DFT results

- tantalum arsenide (No. 109), substrate-free layer, 0.59 nm thick, parallel to the (001) plane, 4 atomic layers, unlike faces with the top one Ta-terminated, with 8.4 H atoms/nm² adsorbed in an ordered layer on the top face: DFT (r2SCAN) (remark: magnetic here, unlike the bulk, perhaps spuriously) z(H) − z(highest film atom) 1.15 Å, d_min(H_ads–Ta) 2.07 Å